Simulation summary

reaction Ir(MeCp)(cod)* → Ir(cyclo[C(CH2)CHCHCHCH])(cod)* + H* on Ir(111) precovered with 5.0 O per nm², 1.61 nm² cell, cod: 1,5-cyclooctadiene by RPBE//rev-vdW-DF2 => energy of the transition state less that on the clean surface, both relative to the gas 0.11 eV
unsupported 6-cation-layer Hf0.5Zr0.5O2 (100) slab cleaved from the antipolar Pbca phase, indices defined for lattice constants 10.0, 5.2, 5.1 Å, hafnium and zirconium occupying alternate planes, double-sided adsorption with 3 H2O per side in a 27 Å² cell by r²SCAN on r²SCAN+rVV10 geometries (remark: not checked against measurements; some molecules are loosely bound and turn easily; sensitive to the arrangement of H) => magnitude of the difference between its faces' vacuum levels 0.00 eV
(101)-oriented alpha-cristobalite SiO2 with 4.9 Q3 Si-OH surface sites per nm², band of the symmetric C-H stretch of CH3 bonded to C (one mode per cell) at the reacting site after the step O-H* + Hf(MeCp)2Me(OMe) → O-Hf(MeCp)Me(OMe)* + MeCpH, slab model with a cell area of 1.6 nm² by r²SCAN+rVV10 (remark: not checked against measurements; the product may have lower forms) => infrared intensity (per cell, field normal to the surface) 18 km/mol
Ni2Al3 (P-3m1), S trapped at a vacancy of Ni by r²SCAN+rVV10 on rescaled r²SCAN geometries (remark: not checked against measurements; the lowest interstitial has a host atom off its site, which may take a high barrier to reach; in the undisturbed crystal it would dissolve less, bind to vacancies more strongly and perhaps move faster) => log10 of the vacancies per host atom needed to trap half of the S (100 °C) -18.6, log10 of the vacancies per host atom needed to trap half of the S (400 °C) -10.2, log10 of the vacancies per host atom needed to trap half of the S (800 °C) -6.3
baddeleyite (ZrO2), germanium–carbon complex (Ge_Zr–C_O), charge +1, spin 1/2, on the O site with 4 Zr at a mean 2.21 Å, about C1 symmetry, nucleus: Zr with 7 O at 2.01 to 2.43 Å, 3.39 Å from the atom with the most spin by PBEsol on HSE06 geometries (remark: this charge is never the stable one) => quadrupole coupling eQVzz/h of ⁹¹Zr -39.0 MHz, net spin on the atom (in its Voronoi cell) 0.009 electrons
gaseous AlCl2(iPr-amd), name: dichloro(N,N'-diisopropylacetamidinato)aluminium by G0W0@ωB97X-D3(BJ)//ωB97X-D3(BJ) (remark: not checked against measurements) => binding energy of occupied level 20 (counted from the highest, with levels of like energy grouped) 20.8 eV, binding energy of occupied level 21 (counted from the highest, with levels of like energy grouped) 22.7 eV, binding energy of occupied level 22 (counted from the highest, with levels of like energy grouped) 24.0 eV, binding energy of occupied level 23 (counted from the highest, with levels of like energy grouped) 24.1 eV, binding energy of occupied level 24 (counted from the highest, with levels of like energy grouped) 24.3 eV, binding energy of occupied level 25 (counted from the highest, with levels of like energy grouped) 25.5 eV
amorphous HfO2 with 6.7 OH per nm², N atom (bonded to 2 C and Si, and to Hf of the surface) of intact adsorbed SiH2(NMe2)2, coverage 0.84 per nm² by r²SCAN+rVV10 (remark: one small patch, and a learned potential made the glass) => bond length N-C 1.48 Å, bond length N-Si 1.80 Å, bond length N-Hf (to the surface) 2.64 Å, height above the adsorbate-free surface's top heavy atom -1.0 Å
α-Al2O3 (R-3c), interstitial N, charge +3, no free-carrier scattering, 1e20 defects/cm³, averaged over directions by HSE06 (partly with r²SCAN force constants) + T-matrix and Boltzmann transport (remark: the same calculation in r2SCAN missed its lab check on dopants that give free carriers; the defect's scattering is probably a little low) => lattice thermal conductivity at 200 K 43.7 W/(m K), lattice thermal conductivity at 400 K 20.1 W/(m K), lattice thermal conductivity at 600 K 13.9 W/(m K)